Simulation summary

When K3O4F in #139 is calculated with HSE, the lowest zone-center optical phonon frequency (negative if imaginary) is 39.35 cm^-1.
When AlHfC2 in #123 is calculated with BEEF-vdW, the D(E) averaged from about 0.2 eV below to about 0.2 eV above EF is 0.607 states/eV per atom and the average Fermi velocity is 4.395 10⁵ m/s.
We ran PET-MAD-S 1.6 (machine-learned potential) on NbRb3SeTe3 in #160 ((0001) biaxial strain, ε∥ = +2.4%, ε⊥ = 0) and found that its energy difference ΔE with respect to the unstrained lattice is 3.503 meV atom⁻¹ and its half-trace of the in-plane stress tensor (compression negative) is 0.524 GPa.
We ran MACE-MPA-0 (machine-learned potential) on NbPdSi in P-62m and found that its compression modulus is 193 GPa.
When PtCuF6 in #148 is calculated with MS1, the net magnetization is 0.1 μB/atom.
When wurtsalt ZnZrN2 in P3m1 (+1.5% biaxial strain in the (0001) plane) is calculated with DFT-LDA, the energy difference ΔE with respect to the unstrained lattice is 7.366 meV atom⁻¹ and the half-trace of the in-plane stress tensor (compression negative) is 6.503 GPa.
When BaPtZn in P63/mmc (+1% uniaxial strain along [11-20]) is calculated with PET-OMat-S (machine-learned potential), the lowest zone-center optical phonon frequency (negative if imaginary) is 44.41 cm^-1.
When ordered PtZr0.5Ti0.5S2Se2 in #12 is calculated with r2SCAN+D3(BJ), the CBM effective mass is 0.48 m_0.
When ordered Cd0.6Hg0.4S in #160 is calculated with SevenNet-l3i5+D3(BJ) (machine-learned potential), the V/N is 26 Å³ per atom.
When SnSb2Te4 in #166 ((0001)-plane biaxial strain: +1.2%) is calculated with BEEF-vdW, the theoretical energy band gap is 0.3 eV.
When SnCoMn2 in #216 ((111)-plane biaxial strain: -1%) is calculated with WC, the D(E) averaged from about 0.2 eV below to about 0.2 eV above EF is 1.360 states/eV per atom and the average Fermi velocity is 2.073 10⁵ m/s.
When Ru2Al3 in I4/mmm is calculated with r²SCAN, the phonon-limited basal-plane resistivity at 300 K is 6.404 μΩ·cm, the phonon-induced electrical resistivity in the c direction at 300 K is 21.68 μΩ·cm, the electron-phonon coupling constant λ is 0.166 and the electron mean free path λ (300 K) is 22.34 nm.
When TiSb2Rh9 in #164 is calculated with r²SCAN, the D(E) averaged from about 0.4 eV below to about 0.4 eV above EF is 0.668 states/eV per atom.
When ZnCuAg2 in #99 (at the lattice parameters of Ir2CuZn) is calculated with GGA-PBEsol, the phonon-limited basal-plane resistivity at 300 K is 2.886 μΩ·cm, the phonon-induced electrical resistivity in the c direction at 300 K is 2.912 μΩ·cm, the electron-phonon coupling constant λ is 0.200 and the electron mean free path λ (300 K) is 28.14 nm.
We ran r2SCAN+D3(BJ) on Sc3Y2GaN6 in P3m1 and found that its V/N is 14 Å³ per atom.
When Hf3CB2 in I4/mmm is calculated with HSE (remark: doubtful: it includes the strain energy of another functional's geometry), the formation enthalpy is -0.6 eV per atom.